DFT results

ordered Mg0.5Zn0.5S0.25Te0.75 (Pmm2)
functional: PBEsol
compression modulus: 46 GPa

PbMgZn2Se2Te2 (Cm)
functional: r2SCAN
compression modulus: 30 GPa